Simulation summary

| Formula | Method | Result |
|---|---|---|
| BiOI(001) [P4/nmm] on top of BaTe₃(001) [P4̄2₁m] | r2SCAN+rVV10 with HSE06 band edges | valence offset (film less substrate) -0.754 eV; conduction offset (film less substrate) -0.126 eV |
| Ar(110) [Fm3̄m] grown on CaSnF₆(011̄2) [R3̄] | r2SCAN+rVV10 | work of separation 0.128 J/m²; shortest distance across 3.28 Å; interface dipole 0.229 eV |